PBE0-D3(BJ) gives the gas-phase reaction P(NMe2)3 + NH3 → P(NH2)(NMe2)2 + HNMe2 (remark: not checked against measurements) an enthalpy change of the reaction at 298 K of 9.5 kJ mol⁻¹ and an entropy of reaction at 298 K and 1 bar of 23 J/(mol K).
r2SCAN-D4//PBE0-D3(BJ) predicts that the gas-phase reaction Al(N(CH3)2)(C2H5)2 → Al(N(CH3)2)(C2H5)(CH2) + CH3 (remark: not checked against measurements) has a molar reaction enthalpy at 298 K of 306.9 kJ mol⁻¹.
rev-vdW-DF2//PBE0-D3(BJ) gives the gas-phase reaction cyclo[CH(CH3)CH2CH2CH2CH2] → cyclo[CH(CH3)CH2CH2CHCH] + H2 (remark: not checked against measurements) a molar reaction enthalpy at 298 K of 102.7 kJ mol⁻¹.
ωB97M(2)//PBE0-D3(BJ) predicts that the gas-phase reaction ZrCl4 → ZrCl3 + Cl (remark: not checked against measurements) has a molar reaction enthalpy at 298 K of 473.0 kJ mol⁻¹.
r2SCAN-D4//PBE0-D3(BJ) gives the gas-phase reaction ZrCl3(NEt2) → ZrCl3(NHEt) + C2H4 (remark: not checked against measurements) an enthalpy change of the reaction at 298 K of 88.7 kJ mol⁻¹.
ωB97M-V//ωB97X-D3(BJ) predicts that the gas-phase protolysis Ru(CH3)Cp(CO)2 + N2H4 → Ru(NH2NH)Cp(CO)2 + CH4 (remark: this method missed its lab check on transition metals' reaction enthalpies) has a ΔH of reaction at 298 K of 7.4 kJ mol⁻¹, a molar Gibbs energy change on reaction at 100 °C and a pressure of 1 bar of 15.5 kJ mol⁻¹, a molar Gibbs energy change on reaction at 200 °C and a pressure of 1 bar of 18.0 kJ mol⁻¹, a molar Gibbs energy change on reaction at 300 °C and a pressure of 1 bar of 20.5 kJ mol⁻¹ and a molar Gibbs energy change on reaction at 400 °C and a pressure of 1 bar of 23.0 kJ mol⁻¹.
CCSD(T)//ωB97X-D3(BJ) gives the reaction of MoOF4 with HI to form MoOF3I and HF in the gas phase (remark: the same calculation in ωB97M-V missed its lab check on transition metals' reaction enthalpies) a ΔH of reaction at 298 K of 15.3 kJ mol⁻¹.
ωB97M(2)//PBE0-D3(BJ) predicts that the gas-phase reaction In(OEt)3 + H2S → In(OEt)2(SH) + EtOH (remark: not checked against measurements) has an enthalpy change of the reaction at 298 K of -58.6 kJ mol⁻¹.
ωB97M-V//PBE0-D3(BJ) gives the gas-phase reaction Co(iPr-amd)2 → Co(CH3CH(CH3)NC(CH3)NCHCH3)(iPr-amd) + CH3 (iPr-amd: N,N'-diisopropylacetamidinate) (remark: not checked against measurements; spin-contaminated; a ground state's spin is unsure) a molar reaction enthalpy at 298 K of 308.0 kJ mol⁻¹.
CCSD(T)//PBE0-D3(BJ) gives the gas-phase reaction Al(CH3)ClI → Al(CH3)Cl + I (remark: not checked against measurements) a molar reaction enthalpy at 298 K of 347.6 kJ mol⁻¹.
ωB97M-V//PBE0-D3(BJ) gives the gas-phase reaction BMe2(iPr) → BHMe2 + propene (remark: not checked against measurements) an enthalpy change of the reaction at 298 K of 121.4 kJ mol⁻¹, a Gibbs free energy of reaction at 298 K and 1 bar of 72 kJ mol⁻¹, a Gibbs free energy of reaction at 500 K and 1 bar of 37 kJ mol⁻¹ and a Gibbs free energy of reaction at 700 K and 1 bar of 2 kJ mol⁻¹.
ωB97M(2)//PBE0-D3(BJ) gives the gas-phase reaction Ta(NMe2)5 + HF → TaF(NMe2)4 + HNMe2 (remark: not checked against measurements) an enthalpy change of the reaction at 298 K of -107.2 kJ mol⁻¹.
PW6B95-D3(BJ)//ωB97X-D3(BJ) predicts that the gas-phase protolysis Mo(CH2CHCH2)Cp(CO)2 + HCl → MoCpCl(CO)2 + CH3CHCH2 (remark: the same calculation in ωB97M-V missed its lab check on transition metals' reaction enthalpies) has a ΔH of reaction at 298 K of 17.5 kJ mol⁻¹.
CCSD(T)//PBE0-D3(BJ) gives the gas-phase reaction Al(N(CH3)2)2F → AlH(N(CH3)2)F + CH3NCH2 (remark: not checked against measurements) a molar reaction enthalpy at 298 K of 162.0 kJ mol⁻¹.
PBE0-D3(BJ) predicts that the gas-phase reaction PtO2 → Pt + O2 (remark: not checked against measurements; spin-orbit coupling is treated only roughly; a ground state's spin is unsure) has a molar reaction enthalpy at 298 K of 257.9 kJ mol⁻¹ and an entropy of reaction at 298 K and 1 bar of 133 J/(mol K).
ωB97M-V//PBE0-D3(BJ) predicts that the gas-phase reaction Cu(acac)2 + NH3 → Cu(NH2)(acac) + Hacac (acac: acetylacetonato) (remark: not checked against measurements) has an enthalpy change of the reaction at 298 K of 108.4 kJ mol⁻¹, a Gibbs free energy of reaction at 298 K and 1 bar of 92 kJ mol⁻¹, a Gibbs free energy of reaction at 500 K and 1 bar of 80 kJ mol⁻¹ and a Gibbs free energy of reaction at 700 K and 1 bar of 67 kJ mol⁻¹.
PBE0-D3(BJ) gives the gas-phase reaction SiH2(NMe2)2 + NH3 → SiH(NH2)(NMe2)2 + H2 an enthalpy change of the reaction at 298 K of -52.3 kJ mol⁻¹ and an entropy of reaction at 298 K and 1 bar of -36 J/(mol K).
PBE0-D3(BJ) predicts that the gas-phase reaction WCl5 + NH3 → WCl4(NH2) + HCl (remark: not checked against measurements; spin-orbit coupling is treated only roughly) has an enthalpy change of the reaction at 298 K of -16.9 kJ mol⁻¹ and an entropy of reaction at 298 K and 1 bar of -4 J/(mol K).
PBE0-D3(BJ) predicts that the gas-phase reaction SiH3(SH) → SiH2 + H2S (remark: not checked against measurements) has an enthalpy change of the reaction at 298 K of 289.3 kJ mol⁻¹ and an entropy of reaction at 298 K and 1 bar of 140 J/(mol K).
ωB97M-V//PBE0-D3(BJ) gives the gas-phase reaction SiF3(OEt) → SiHF3 + MeCHO (remark: not checked against measurements) an enthalpy change of the reaction at 298 K of 176.9 kJ mol⁻¹, a Gibbs free energy of reaction at 298 K and 1 bar of 128 kJ mol⁻¹, a Gibbs free energy of reaction at 500 K and 1 bar of 93 kJ mol⁻¹ and a Gibbs free energy of reaction at 700 K and 1 bar of 58 kJ mol⁻¹.
r2SCAN+rVV10//PBE0-D3(BJ) gives the gas-phase reaction MoO2I → MoO2 + I (remark: not checked against measurements) a molar reaction enthalpy at 298 K of 317.0 kJ mol⁻¹.
PBE0-D3(BJ)//ωB97X-D3(BJ) predicts that the gas-phase oxidative addition of CH3OH to PtCl2(CO) to form PtH(CH3O)Cl2(CO) (remark: the same calculation in ωB97M-V missed its lab check on transition metals' reaction enthalpies) has a ΔH of reaction at 298 K of 51.5 kJ mol⁻¹.
ωB97M-V//PBE0-D3(BJ) predicts that the gas-phase reaction Si(OtBu)4 + NH3 → Si(NH2)(OtBu)3 + tBuOH (remark: not checked against measurements) has an enthalpy change of the reaction at 298 K of 61.0 kJ mol⁻¹, a Gibbs free energy of reaction at 298 K and 1 bar of 45 kJ mol⁻¹, a Gibbs free energy of reaction at 500 K and 1 bar of 31 kJ mol⁻¹ and a Gibbs free energy of reaction at 700 K and 1 bar of 16 kJ mol⁻¹.
ωB97M-V//PBE0-D3(BJ) gives the gas-phase reaction SnH3(SiMe3) → SnH2 + SiHMe3 (remark: not checked against measurements) an enthalpy change of the reaction at 298 K of 95.0 kJ mol⁻¹, a Gibbs free energy of reaction at 298 K and 1 bar of 52 kJ mol⁻¹, a Gibbs free energy of reaction at 500 K and 1 bar of 21 kJ mol⁻¹ and a Gibbs free energy of reaction at 700 K and 1 bar of -9 kJ mol⁻¹.